Computed values

Formula; Symmetry; Functional; Volume [Å³ per atom]
Y2C2IBr; Cm; DFT-LDA; 21.5